Computed values

compound	space group	system	theory	remark	result
trigonal Pd25Ge9	P-3, no. 147	-	r²SCAN+D3(BJ)	-	electronic DOS in a window of about ±0.4 eV centered on the Fermi energy 0.404 states/eV per atom
cubic LiMoOsAl	F-43m, no. 216	-	MACE-MPA-0 (machine-learned potential)	-	atomic volume 14 A^3/atom
K6CuSi2O8	P-1	S substituting for O (site 3 of 4), 12.5% S	r2SCAN	-	total spin moment ms of the cell 1 μB; maximum atom-resolved spin moment 0.558 μB
orthorhombic Rb2PbTe2	Ibam, no. 72	neutral rubidium vacancy, 30-atom supercell, referenced to the pure elements	HSE06	doubtful: it includes the strain energy of another functional's geometry	energy of formation 2.2 eV
monoclinic Au4Cu3Zn	C2/m, no. 12	palladium at the copper position (next to 8 Au and 4 Zn), 1 in every 12 substituted	PBEsol	-	energy of substitution -0.4 eV
monoclinic Na2HOBr	P2_1/m, no. 11	(010) surface plane, 5.6 Å slab	r²SCAN+D4	-	electron affinity χ 1.6 eV
In3Al2PSb4	R3m	Sn substituting for Sb (site 2 of 4), 1 in 16	vdW-DF2	doubtful: it includes the strain energy of another functional's geometry	energy of substitution 0.6 eV
Ta2WMo	P4/mmm	-	PET-MAD-S 1.6 (machine-learned potential)	-	Voigt–Reuss–Hill shear modulus 64.89 GPa; Young's modulus E in the Hill approximation 174.1 GPa; elastic stiffness c11 272.4 GPa; elastic stiffness c12 136.8 GPa; elastic stiffness c13 137.8 GPa; elastic stiffness c33 273.8 GPa
orthorhombic Ba2SrGe6	Immm, no. 71	tantalum at the strontium position, 1 in every 4 substituted	WC	-	electronic DOS in a window of about ±0.4 eV centered on the Fermi energy 0.288 states/eV per atom
tetragonal Ta2Nb5	I4/mmm, no. 139	neutral tantalum vacancy, 35-atom simulation cell	GAM	-	electronic DOS in a window of about ±0.4 eV centered on the Fermi energy 1.365 states/eV per atom
alpha-Nb3Br8	-	-	r²SCAN+D3(BJ)-ATM	-	enthalpy of formation -1.3 eV atom⁻¹
rhombohedral CdZn6S7	R3m, no. 160	phosphorus at the sulfur position (site 4 of 7), 1 in every 21 substituted	HSE06	doubtful: it includes the strain energy of another functional's geometry	energy of substitution 3.0 eV